crystal; space group; method; result
cesium rubidium tin iodide Cs2RbSn2I7; I4/mmm; r²SCAN+rVV10; "average Bader volume per Cs atom 43.4 Å3; average Bader volume per Rb atom 36.0 Å3; average Bader volume per Sn atom 23.5 Å3; average Bader volume per I atom 55.4 Å3"
Cd2Ni6O18PbTe3; P63/m; r²SCAN+U; "average Bader volume per Pb atom 22.0 Å3; average Bader volume per Cd atom 12.8 Å3; average Bader volume per Ni atom 8.8 Å3; average Bader volume per Te atom 8.8 Å3; average Bader volume per O atom 11.9 Å3"